{"formula": "one N2 molecule on free-standing monolayer h-BN with a triangular nine-atom hole (six B and three N) whose 9 rim atoms each carry one H", "xc": "transition-state theory on rev-vdW-DF2 on r2SCAN+rVV10 geometries", "remark": "not checked against measurements; a lower path may be missing; rough, by a factor of ten or more; no tunnelling", "log10 of the rate of crossing the barrier through the sheet in s⁻¹ (per opening, from the gas at 1 bar, 25 °C)": 4.9, "log10 of the rate of crossing the barrier through the sheet in s⁻¹ (per opening, from the gas at 1 bar, 400 °C)": 6.1}
{"formula": "vacancy on the hcp Ru(10-12) surface", "case": "most stable bulk-truncated termination", "xc": "PBEsol + transition-state theory with r2SCAN vibrations", "remark": "the same calculation in r2SCAN missed its lab check on pure metals' adatoms", "log10 of the defect's own diffusion coefficient in cm²/s at 300 °C (along [010])": -13.5, "log10 of the surface mass-transport diffusivity δD in cm³/s at 100 °C (along [010])": -38.7, "log10 of the surface mass-transport diffusivity δD in cm³/s at 300 °C (along [010])": -28.7, "log10 of the surface mass-transport diffusivity δD in cm³/s at 400 °C (along [010])": -26.0}
{"formula": "OH-terminated amorphous SiO2 (4.1 OH nm⁻²)", "case": "O atom (bonded to Mo) of intact adsorbed MoOCl4, coverage 0.69 × 10¹⁴ cm⁻²", "xc": "r2SCAN+rVV10", "remark": "one small patch, and a learned potential made the glass; the surface is metastable, as it has a lower form", "bond length O-Mo [Å]": 1.65, "height above the adsorbate-free surface's top heavy atom [Å]": 3.9}
{"formula": "InGaZnO4", "sg": "P2/m, no. 10", "case": "(F_i–Al_Ga) defect complex, Ga and Zn ordered in rows, charge +2, spin 3/2, about C1 symmetry, nucleus: O with 1 Ga at 1.85 Å and 1 Al at 1.96 Å, with the most spin", "xc": "r2SCAN on HSE06 geometries", "remark": "in a test radical the isotropic part was over 25% off the all-electron value", "isotropic ¹⁷O hyperfine coupling a [MHz]": -27.2, "axial ¹⁷O hyperfine coupling b (A∥ = a + 2b) [MHz]": -32.0}
{"formula": "hydroxylated monoclinic HfO2(-111), with 2.3 terminal OH and 2.3 bridging OH per nm²", "case": "surface Hf atom (bonded to 6 O, and to O of the adsorbate; 1.6 Å below the adsorbate-free surface's top heavy atom) beside the adsorbed product of the step O-H* + Hf(MeCp)2Me(OMe) → O-Hf(MeCp)Me(OMe)* + MeCpH, coverage 0.76 per nm²", "xc": "r2SCAN ΔSCF on r2SCAN+rVV10 geometries", "remark": "its lab check passed, but had no case like this; the product may have lower forms; less sure for a transition metal in a compound", "core-level Hf 4f7/2 binding-energy shift (relative to the substrate's own line) [eV]": 0.15, "initial-state part of the Hf 4f7/2 shift (relative to the substrate's own line) [eV]": 0.06, "final-state (screening) part of the Hf 4f7/2 shift (relative to the substrate's own line) [eV]": 0.09}